DFT results

Formula	Space group	Method	Remark	Energy of mixing from InAlAs2 and InAlP2 in the Cm structure [meV/atom]
In3Al3As5P	Cm, monoclinic	r2SCAN+D3(BJ)	doubtful: it includes the strain energy of another functional's geometry	2.673